Calculated properties

rock-salt EuO, valence: 2 by DFT-PBEsol => on-site Coulomb repulsion U for 4f electrons by the constrained-occupation method 6.50 eV